Compound; Symmetry; Functional; Result
Ti3VO4; Pm-3n; r2SCAN; enthalpy of formation -2.56 eV/atom
tetragonal Pt4Cu3Ga; I4/mmm; r2SCAN; K_0 215 GPa
(001) orthorhombic CuInSnS4 surface; Imma; r2SCAN; surface energy γ 0.40 J/m²
trigonal Mg3Nb6O11; P-3m1; HSE06; calculated band-gap energy 1.22 eV